When cyclo[CH(SiI2)CHCHCHCH]* -> (Cp)* + SiI2* on Si/Ti-terminated Ti5Si3(0001) is calculated with rev-vdW-DF2 (remark: the program warned about an electronic state), the stretched Si-C bond length in the TS geometry (bond breaking) is 2.17 angstrom, the rigid-slab imaginary frequency at the first-order saddle point, given as a positive number is 118 cm-1 and the ZPE correction to the forward barrier is -0.12 eV.